At the DFT (PBE) level, Hf3W3C2N4 (P321) (remark: doubtful: it includes the strain energy of another functional's geometry) shows a formation energy referenced to the P-6m2 phases of HfWN2 and HfWC2 of -80.12 meV/atom.